Calculated properties

Q: What does r2SCAN+U give for the strontium nickel fluoride Sr$_2$NiF$_8$ (#12)?
A: The magnitude of C$_Q$(Ni) is 22.0 MHz and the highest-frequency Ni NQR line is 11.0 MHz.